{"compound": "SnSi6", "space_group": "#11", "method": "DFT (r2SCAN)", "ρ [g/cc]": 3.12, "E_hull (compound itself excluded from the hull) [meV per atom]": 60, "E_coh [eV atom⁻¹]": 4.41, "DOS(E_F) [per eV per atom]": 0.06}
{"compound": "half-Heusler IrTiSb", "method": "derived from VASP (r2SCAN) and from the RPA on formation and cohesion (on r2SCAN's orbitals)", "abs(ΔE_f(RPA) − ΔE_f(DFT)) [eV atom⁻¹]": 0.09}